Computed values

Task: estimate the r2SCAN+rVV10 result for Ag₂SSe₂Te (No. 9).
Answer: gravimetric heat capacity at constant volume (298 K) 0.270 kJ/(kg K)

Task: estimate the r2SCAN result for witherite (BaCO₃).
Answer: gravimetric heat capacity at constant volume (298 K) 0.419 kJ/(kg K)

Task: estimate the r2SCAN result for LiPbP3O9 (P-1).
Answer: gravimetric heat capacity at constant volume (298 K) 0.504 kJ/(kg K)

Q: What does r2SCAN give for AgCaF₆La (No. 143)?
A: The gravimetric heat capacity at constant volume (298 K) is 0.503 kJ/(kg K).